Calculated properties

## (101̄0)-oriented RuIr surface [P3̄m1, trigonal], slab thickness = 4.7 Å
r²SCAN+rVV10 results
WF: 5.28 eV

## MgPt₂Ga [P4/mmm, tetragonal]
r²SCAN results
density of states N(E) averaged over approximately E_F ± 0.4 eV: 0.236 states/eV per atom

## Pt₃In [C2/m, monoclinic], neutral Pt-site vacancy (V_Pt) (site 3 of 3), calculated in a cell of 32 atoms
AM05 results
density of states N(E) averaged over approximately E_F ± 0.4 eV: 0.613 states/eV per atom

## ScMoB2 [Amm2], (010) surface, 8.1 Å film
r²SCAN results
density of states N(E) averaged over approximately E_F ± 0.2 eV: 0.620 states/eV per atom

## BaLaSb [I4/mmm, tetragonal], neutral La self-interstitial (Laᵢ), calculated in a cell of 30 atoms
r²SCAN+SOC results
density of states N(E) averaged over approximately E_F ± 0.4 eV: 0.989 states/eV per atom

## In₆PAs₄Sb [P3m1, trigonal]
r²SCAN results
computed occupied-unoccupied gap: 0.000 eV

## antiperovskite Ba₃SnO [Pm3̄m, cubic]
PBEsol results
B_0: 41 GPa

## ε-Fe₅Al₈, Al-site Tl (Tl_Al) (12-fold site), 1-in-16 replacement
r²SCAN results
density of states N(E) averaged over approximately E_F ± 0.4 eV: 0.384 states/eV per atom
spin polarization near the Fermi level: -32.05 %
net μ_spin per cell: 17.16 Bohr magnetons
maximum local spin moment: 2.266 Bohr magnetons

## Mg₂CdHgSeTe₃ [Pm, monoclinic]
HSE06 results
harmonic mean of the directional hole effective masses: 0.393 m_e
Mg₂Cd₂SeTe₃–Mg₂Hg₂SeTe₃ mixing energy (Pm endmembers as reference): 0.091 meV atom⁻¹

## Zr₂TiSn [P4/mmm, tetragonal], neutral Ti-site vacancy (V_Ti), calculated in a cell of 32 atoms
r²SCAN results
density of states N(E) averaged over approximately E_F ± 0.4 eV: 1.172 states/eV per atom

## Te [Pm-3m], (111) surface, 10.9 Å film
PBEsol results
remark: doubtful: the cells may differ in a second way, such as a distortion that only some of them made, so their differences needn't come from the stated change
surface energy: 0.34 J m⁻²

## (112̄0)-oriented SrAg₂SeTe surface [P3m1, trigonal], slab thickness = 4.5 Å
r²SCAN results
computed bandgap energy: 1.87 eV

## IrCo [P-3m1], (10-10) surface, 6.9 Å film
HISS results
remark: doubtful: it includes the strain energy of another functional's geometry
surface energy: 2.32 J m⁻²

## TaRu₂In [P4/mmm, tetragonal], In-site Tl (Tl_In), 1-in-8 replacement
WC results
remark: doubtful: it includes the strain energy of another functional's geometry
ΔE_sub: 1.17 eV

## GdO₂ [C2/m, monoclinic]
HSE06 results
magnetic moment: 2.33 μB/atom

## Pd₃Ag₁₃ [Amm2, orthorhombic]
LDA results
density of states N(E) averaged over approximately E_F ± 0.4 eV: 0.264 states/eV per atom

## Ta₅As₂P₃ [P6̄m2, hexagonal], P-site S (S_P) (site 2 of 2), 1-in-9 replacement
r²SCAN+SOC results
density of states N(E) averaged over approximately E_F ± 0.4 eV: 0.176 states/eV per atom

## Mg3Y3PtPd2 [P31m], neutral Pt-on-Y antisite, 54-atom cell
PBEsol results
density of states N(E) averaged over approximately E_F ± 0.4 eV: 0.668 states/eV per atom

## YSc₆GaN₈ [Pmm2, orthorhombic], N-site P (P_N) (site 4 of 8), 1-in-16 replacement
PBEsol results
ΔE_sub: 3.44 eV

## YPt3As [I4mm], (100) surface, 8.0 Å film
HSE06 results
remark: doubtful: it includes the strain energy of another functional's geometry
surface energy: 1.46 J m⁻²

## SrCa₈Mg₄ [I4/mmm, tetragonal], Ca-site Ba (Ba_Ca) (12-fold site), 12.5% Ba doping
PBEsol results
density of states N(E) averaged over approximately E_F ± 0.4 eV: 1.058 states/eV per atom

## Nb₄VSn₂ [R3̄m, rhombohedral]
HSE06 results
density of states N(E) averaged over approximately E_F ± 0.2 eV: 0.425 states/eV per atom
spin polarization near the Fermi level: 36.78 %
maximum local spin moment: 1.992 Bohr magnetons

## Cs2ThIBr5 [I4mm]
BEEF-vdW results
Cs₂ThI₆–Cs₂ThBr₆ mixing energy (Fm3̄m endmembers as reference): 3.010 meV atom⁻¹

## strontium mononitride [C2/m, monoclinic]
MACE-MPA-0 (machine-learned potential) results
ΔE_f: -0.59 eV per atom